{"formula": "TiRu5Si4", "sg": "P4/mmm", "case": "(110) slab, 8.3 Å film", "xc": "r²SCAN+SOC", "remark": "doubtful: it includes the strain energy of another functional's geometry", "surface energy σ [J m⁻²]": 1.85}
{"formula": "NbW4Mo2", "sg": "Fmm2", "case": "(100) slab, 7.9 Å film", "xc": "DFT-r2SCAN", "surface energy σ [J m⁻²]": 3.80}
{"formula": "Zr2Mo3Si4", "sg": "P21/c", "case": "(010) surface, 6.7 Å film", "xc": "DFT-PBEsol", "surface energy σ [J m⁻²]": 2.53}
{"formula": "La2Y4Sn3O2", "sg": "I4/mmm", "case": "(101) surface, 4.6 Å film", "xc": "r²SCAN+rVV10", "surface energy σ [J m⁻²]": 1.11}
{"formula": "Rb2PBr5", "sg": "I4mm", "case": "(100) slab, 15.4 Å film", "xc": "DFT-PBEsol", "surface energy σ [J m⁻²]": 0.10}
{"formula": "UCuBi2", "sg": "P4/nmm", "case": "(100) slab, 9.0 Å film", "xc": "DFT-HSE06", "remark": "not the ground state; doubtful: it includes the strain energy of another functional's geometry", "surface energy σ [J m⁻²]": 0.52}
{"formula": "B19′ NiTi", "case": "(001) slab, 18.6 Å film", "xc": "DFT-r2SCAN", "surface energy σ [J m⁻²]": 1.87}
{"formula": "Co4Ni8Cu", "sg": "C2/m", "case": "(100) slab, 11.6 Å film", "xc": "DFT-PBEsol", "surface energy σ [J m⁻²]": 2.91}